1. Ge7S2SeTe4 (space group R3m): DFT-LDA formation energy -0.14 eV/atom
2. ilmenite-type MgGeO3 (space group R-3): GGA-PBEsol formation energy -2.27 eV/atom [observed: MgGeO3 (phase not stated): formation enthalpy = -1208.3 kJ/mol (298 K)]